First-principles data

We ran RPBE ΔSCF on r2SCAN+rVV10 geometries on a C atom (bonded to 2 H, N and C; one of 2 alike) of intact adsorbed HNEt2 on bare NiAl(110) (coverage 1.08 per nm²) (remark: its lab check passed, but had no case like this; the hole is probably overscreened in this small cell) and found that its core-level C 1s binding energy (from the Fermi level, calibrated to one measured line) is 286.01 eV.
We ran optB88-vdW//rev-vdW-DF2 on the CH$_2$CHCHCH$_2$ adsorbate on Ru(10-11) (remark: the same calculation in rev-vdW-DF2 missed its lab check on binding energies) and found that its harmonic free energy of adsorption at 10 Pa (200 °C) is -1.21 eV, its harmonic free energy of adsorption at 10 Pa (300 °C) is -0.93 eV and its harmonic free energy of adsorption at 10 Pa (400 °C) is -0.64 eV.